Computed values

compound	space group	functional	calculated Eg [eV]
Ga2Al3	R-3m, rhombohedral	HISS	0.00